{"compound": "amorphous InGaZnO4 cooled from the melt at 270 K/ps", "system": "O atom (bonded to 3 In; 3.28 Å from the defect) at an O vacancy holding one H (charge +1; as H on metal; the missing O was bonded to 2 In and 1 Ga; nearest metals Ga at 1.9 Å, In at 2.1 Å, In at 2.5 Å, Ga at 3.5 Å and In at 3.5 Å)", "method": "r2SCAN meta-GGA", "remark": "not checked against measurements; a learned potential made the glass; without the cell's charged background, about 0.2 eV higher per unit of positive charge; with the core hole its sign may differ", "initial-state O 1s core-level binding energy shift relative to the O average in the defect-free film [eV]": -0.32, "O 1s binding energy shift without final-state effects, relative to the same atom in the absence of the defect [eV]": 0.27}